* diamond cubic Si in Fd-3m, No. 227, vanadium interstitial, charge +1, spin 2, about D2d symmetry, nucleus: Si with 4 Si at 2.35 to 2.36 Å, 5.95 Å from the atom with the most spin, mean of 8 alike: hybrid DFT (HSE06) (remark: the ground state is unsure) Voronoi atomic spin population ρ 0.007 electrons, N_s↑ − N_s↓ in the atom's PAW sphere 0.001 electrons, l = 1 component of the spin population in the atom's PAW sphere 0.002 electrons
* 4H-SiC, nitrogen–nitrogen defect pair (N_i–N_C), 4H polytype, charge +1, spin 1/2, on the quasi-cubic site of C, about Cs symmetry, nucleus: Si with 4 C at 1.80 to 1.88 Å, 1.8 Å from the atom with the most spin, mean of 2 alike: r2SCAN on HSE06 geometries (remark: the isotropic part lacks core polarization) A_iso(²⁹Si) 36.2 MHz, axial spin-dipolar term b of the ²⁹Si A-tensor (A∥ = a_iso + 2b) 1.11 MHz
* amorphous Al2O3 with 7.2 OH per nm², carrying the product of MoCl5 → MoCl4* + Cl* (with one of the surface's O pulled off it and onto the Mo in the product's settled form, so that the unit has no bond to the surface), H2 adsorbed, 1.11 nm² supercell: r2SCAN+rVV10 (remark: one patch of a glass that a learned potential made; the precursor's own reaction is doubtful; the slab has a lower form) difference in cell dipole moment, after minus before adsorption (positive if its positive end points outward) 0.01 e Å, ZPVE contribution to the adsorption energy 0.04 eV, harmonic ΔS of adsorption at 250 °C and 1 bar -56 J/(mol K)
* hydrolysis of the Al–O bond in the Al2O3 cluster model Al(OH)F(H2O)-OAl(OH)2(H2O) by H2O in aqueous solution, hydrolysis in pure water, 3 additional explicit water molecules: PBE0-D3(BJ)/SMD//B3LYP-D4 (remark: this method missed its lab check; includes the metal's uptake of water; the metal may hold too few waters; forms with a further bridge, which can be much lower, were left out) ΔG of the reactant complex vs. separated reactants (25 °C) -15.8 kJ/mol, Gibbs energy of the transition state relative to the separated reactants (Al-O breaks and H transfer, 25 °C) 17.0 kJ/mol, relative Gibbs energy of the post-reaction complex (25 °C, separated reactants as zero) -8.3 kJ/mol
* an antiparallel bilayer of HfSe2 on GaSe with its upper layer shifted 7/12 of the cell's long diagonal from AbbA AcB stacking, sites lettered from the bottom, anions in capitals, strained to a common lattice, AbbA BaC is at 1/3: r2SCAN+rVV10 (remark: not checked against measurements) sliding energy relative to the AbbA BaC registry -1.67 meV per unit cell, interlayer spacing d (between the facing atomic planes) 3.259 angstrom, electrostatic potential difference (vacuum above minus vacuum below) -48.6 mV
* cubic In2O3, strontium replacing indium (Sr_In), 1 × 10²⁰ cm⁻³ defects in the -1 charge state on S6 indium sites, excluding phonon scattering by free carriers: PBEsol (partly with r2SCAN force constants) + T-matrix and Boltzmann transport (remark: the same calculation in r2SCAN missed its lab check on dopants that give free carriers) phonon thermal conductivity at 300 K with the defect's mass mismatch but unchanged force constants 12.7 W m⁻¹ K⁻¹
* Y5Ir2 in C2/c, No. 15, relaxed using the r2SCAN functional, b the shortest axis and a the longest: r2SCAN with spin–orbit coupling ⟨v_F⟩ 1.56 ×10⁵ m/s
* gas-phase electron-impact dissociative ionization Mo(NH2)2 + e⁻ → NH2⁺ + Mo(NH2) + 2e⁻: B2GP-PLYP-D3(BJ)//ωB97X-D3(BJ) (remark: not checked against measurements; a structure keeps a stray imaginary mode) 0 K thermochemical limit for the reaction 14.75 eV
* monoclinic HfO2 in P21/c, No. 14, nickel interstitial (Ni_i), ground-state configuration along the migration path: hybrid DFT (HSE06) (remark: not checked against measurements) Ω_rel at q = 0 4.7 Å^3
* h-BN on monolayer WSe2, mean line of the regular W atoms inside the monolayer WSe2 in a stack: PBEsol ΔSCF on HSE06+D3(BJ) geometries (remark: one small model of the interface) core-level W 4f7/2 binding energy (from the valence band maximum of monolayer WSe2, calibrated to one measured line) 31.60 eV
* monoclinic (P21/c) ZrO2 with Pb on 9.38% of the cation sites and compensating vacancies on 4.69% of the O sites, stress-free, one quasi-random Zr29Pb3O61 cell: DFT (PBEsol) (remark: not checked against measurements) shortest axis of the pseudocubic unit cell 5.091 angstrom, pseudocubic lattice parameter b_pc, with a_pc ≤ b_pc ≤ c_pc 5.262 angstrom, max(a_pc, b_pc, c_pc) 5.305 angstrom
* a-SiO2 with a surface OH coverage of 4.1 per nm², Mo(CO)6 adsorbed, supercell area 1.45 nm², p_gas = 10 Pa: transition-state theory on r2SCAN+rVV10 (remark: not checked against measurements; one patch of a glass that a learned potential made; the slab has a lower form) base-10 logarithm of the equilibrium fractional coverage of the intact adsorbate at 250 °C, without reactions -7.2